First-principles data

HSE06 predicts that Bi2Sn2Te5 in P-3m1 has a cell volume per atom of 34.7 A^3/atom.

r²SCANh gives Ca3Ga3SbSi2O14 in P321 a cell volume per atom of 12.3 A^3/atom.